DFT (r2SCAN) gives Fe3Al2Ge4 [Cmcm] a volume of 14 Å³ per atom. r2SCAN+rVV10 gives monoclinic TlSeS [#5] a volume of 27 Å³ per atom. DFT (r2SCAN) gives BaSn2Br6 [P-31m] a volume of 39 Å³ per atom. DFT (LDA) predicts that Mg3In [P63/mmc] has a volume of 21 Å³ per atom.